compound & space group & case & theory & remark & result & lab value \\
\hline
MgCu2-type ZrV2 & - & neutral missing vanadium atom, calculated in a cell of 24 atoms & LAK & - & D(E) averaged from about 0.4 eV below to about 0.4 eV above EF 1.642 states/eV per atom & - \\
TiPdSi2 & P2_1/m, no. 11 & Sn substituting for Si (9-fold site), 12.5% Sn substitution & PBE & - & D(E) averaged from about 0.4 eV below to about 0.4 eV above EF 0.530 states/eV per atom & - \\
B11 TiCu & - & neutral missing Ti atom, supercell of 32 atoms, under titanium-rich conditions & PBE & - & formation energy 2.78 eV & - \\
Sb4SSe5 & - & neutral antisite S on the Se sublattice (site 1 of 3) in a sheet, 20-atom host supercell, chemical potentials taken from the elemental phases & PBEsol & - & formation energy -0.07 eV & - \\
BST50 & R3m, no. 160 & - & PBE & - & calculated widest band gap in the vicinity of the Fermi level 2.211 eV; calculated HOMO-LUMO gap 2.211 eV & Ba0.5Sr0.5TiO3 (alloy, Pm-3m): optical gap = 3.96 eV (film) \\
Fe3CoPtNi & Amm2, no. 38 & (010) slab, 3.7 Å slab & r²SCAN & - & work function φ 4.67 eV & - \\
Pt12PdAu2 & C2/m & - & PBE & - & formation energy referenced to the R-3m phases of Pt4Pd and Pt4Au -6.694 meV/atom & - \\
Ca3As2O8 & R-3m, no. 166 & - & PBEsol & - & E_form -2.27 eV per atom & Ca3As2O8 (R3c): formation enthalpy = -3298.7 kJ/mol, or -2.6299 eV/atom (single crystal, 298 K) \\
SnSi2N4 & P21/m & (010) surface, 6.1 Å film & HSE06@PBE & - & electron affinity (EA) 4.88 eV & - \\
Ga3AsSb2 & Imm2, no. 44 & (010) slab, 12.9 Å slab & PBE & - & IP 4.58 eV & - \\
K4HgP2 & R-3m & neutral P-on-Hg antisite, 28-atom cell & PBE+D3(BJ) & - & total magnetic moment per cell 1 μ_B; largest local spin magnetic moment μ_spin 0.313 μ_B & - \\
tungsten diphosphide & Cmc2_1, no. 36 & (010) slab, 5.6 Å slab & AM05 & - & D(E) averaged from about 0.2 eV below to about 0.2 eV above EF 0.306 states/eV per atom & - \\
scheelite lanthanum niobate & - & (001) slab, 11.5 Å slab & PBE0@PBE & - & IP 8.44 eV & - \\
TiTaSi4 & C2/m & (100) surface, 13.6 Å film & PBEsol & - & calculated energy band gap 0.00 eV & - \\
NaLiNb2O6 & R3, no. 146 & Mg substituting for Na, 1 in every 4 substituted & PBEsol & doubtful: it includes the strain energy of another functional's geometry & ΔE_sub -0.52 eV & - \\
MgZnO2 & R-3m & neutral Mg-on-Zn antisite, 32-atom cell, from the pure elements & WC & doubtful: it includes the strain energy of another functional's geometry & formation energy -2.75 eV & - \\
SnGe2SeTe2 & P3m1, no. 156 & - & LDA & without LO-TO splitting & highest optical phonon frequency at Γ 178 cm^-1 & - \\
Fe2CoNiB2 & Fmm2 & (110) surface, 3.6 Å film & PBEsol & - & calculated energy band gap 0.00 eV & - \\
TiGeO4 & P-42_1m, no. 113 & neutral native O interstitial, 24-atom host supercell, chemical potentials taken from the elemental phases & r²SCAN & - & formation energy 2.14 eV & - \\
Sr2CuO2Br2 & I4/mmm, no. 139 & (100) slab, 4.0 Å slab & PET-OMat-S (machine-learned potential) & - & E_surf 0.59 J/m^2 & - \\
AuGa2 & Fm-3m, no. 225 & (110) slab, 4.4 Å slab & PBE+D3 & doubtful: it includes the strain energy of another functional's geometry & E_surf 0.98 J/m^2 & - \\
FePdNi & Imm2 & (010) surface, 7.0 Å film & BLYP & - & work function φ 4.02 eV & - \\
In4SbP3 & P-43m, no. 215 & - & MACE-MPA-0 (machine-learned potential) & - & E_form -0.17 eV per atom & - \\
δ′-niobium nitride & - & - & PBE & - & cell parameter a 2.985 Å; lattice constant c 5.564 Å & a = 2.968, c = 5.535 Å (δ', anti-NiAs type, nominal formula, NbNx) \\
GaAl3As4 & P-3m1, no. 164 & Ge substituting for Al (site 2 of 2), 1 in every 12 substituted & LDA & doubtful: it includes the strain energy of another functional's geometry & ΔE_sub 0.98 eV & - \\
Mg2CdZn2CuO6 & Cm, no. 8 & - & PBE & - & mean atomic volume 12.9 A^3/atom & - \\
Na2AgAl3O6 & C2/m & - & PBEsol & - & volumetric mass density 4.632 g/cm^3; ⟨dNN⟩ 2.053 Å; cell parameter a 4.995 Å; lattice parameter b 8.651 Å; lattice constant c 5.738 Å; ∠(a, c) of the conventional cell 106.9 deg & - \\
WMoS4 & Pmma, no. 51 & 2D slab, 2-layer & PBE+D3(BJ) & - & energy of cleavage 0.56 J/m^2 & - \\
Sc4AlN5 & C2/m, no. 12 & (100) slab, 13.5 Å slab & PET-OMAD-S (machine-learned potential) & - & E_surf 3.42 J/m^2 & - \\
Sr2NbTiO6 & P4/mmm, no. 123 & - & LDA & - & D(E) averaged from about 0.4 eV below to about 0.4 eV above EF 0.201 states/eV per atom & - \\
GeNiSi & F-43m, no. 216 & (110) slab, 9.9 Å slab & PBE & - & ⟨dNN⟩ 2.381 Å; z_max − z_min of the slab's atomic positions 8.233 Å; shortest nearest-neighbor distance 2.293 Å & - \\
La2H5 & I4_1/amd, no. 141 & F substituting for H (14-fold site), 10% F substitution & PBE & - & D(E) averaged from about 0.4 eV below to about 0.4 eV above EF 0.181 states/eV per atom & - \\